According to PBEsol, SrIn2PbCl6 [R3] has an elastic Debye temperature θD of 118.2 K.

According to GFN1-xTB (tight binding), Al4 As2 In1 P3 [I4̄m2] has a volume of 22.6 A^3/atom.